Calculated properties

Within optB86b-vdW, TaAgCo4 (F-43m) is found to have a magnetic moment per atom of 0.48 μ_B/atom. Pb5S2Se3 (R-3m) was studied in DFT-HSE06, where its E_f equals -0.59 eV per atom. TiB3N4 (Pm) was studied in r2SCAN-L, where its density of states within about 0.2 eV of the Fermi energy equals 0.206 states/eV per atom. Within DFT-HSE06, Sn3CGe2 (I-4m2) is found to have a lowest zone-center optical phonon frequency (negative if imaginary) of 52.44 cm⁻¹. Within DFT (LDA), ZnNi2In (Pmm2) (on the lattice of ZnPt2In) is found to have a density of states within about 0.2 eV of the Fermi energy of 0.529 states/eV per atom and an average band velocity magnitude at EF of 5.411 10⁵ m/s. Within LDA (VWN), ScCo2Sn (Fm-3m) (+1.5% biaxial strain in the (001) plane) is found to have a magnetic moment per atom of 0.26 μ_B/atom. In the lab, unstrained ScCo2Sn (Fm-3m) shows a saturation moment per atom of 0.255 μB (at 4.2 or 5 K). Within PBEsol+D3, Li2CdGeSe2Te2 (Fmm2) is found to have a lowest zone-center optical phonon frequency (negative if imaginary) of 25.03 cm⁻¹. SrSnS2 (Pm) (fixed SrGeS2 cell) was studied in DFT-HSE06, where its theoretical minimum direct band gap equals 1.030 eV. Within DFT-r2SCAN, GaAlBNAs2 (Cm) is found to have a density of states within about 0.4 eV of the Fermi energy of 0.052 states/eV per atom. epsilon-Ti2N (-0.75% uniaxial strain parallel to [110]) was studied in DFT-HSE06, where its lowest zone-center optical phonon frequency (negative if imaginary) equals 73.94 cm⁻¹. Rb3SO4F (P-43m) was studied in DFT-HSE06, where its theoretical band-gap energy equals 6.36 eV. TaZr2Mo5 (I4/mmm) was studied in DFT-r2SCAN, where its E_f equals -0.02 eV per atom. Within vdW-DF2, AuInPd2 (P4/mmm) (remark: doubtful) is found to have an average band velocity magnitude at EF of 7.536 10⁵ m/s. Within DFT-PBEsol, WZ AlAs (-2.4% uniaxial strain parallel to [0001]) is found to have a theoretical minimum direct band gap of 1.391 eV. In experiments on unstrained AlAs (F-43m), the smallest direct gap is 3.13 eV (Gamma-Gamma). BeZn4Se4Te (Imm2) was studied in DFT-r2SCAN, where its theoretical band-gap energy equals 1.82 eV. CaZnO2 (P3121) was studied in DFT-HSE06, where its theoretical band-gap energy equals 4.02 eV.